Simulation summary

Compound	Symmetry	Method	Volume [A^3/atom]
monoclinic AuCa₃Si₃	C2/m, #12	DFT (r2SCAN)	22.6
monoclinic Ni₂Zr₃Si₄	C2/m, #12	DFT (r2SCAN)	15.3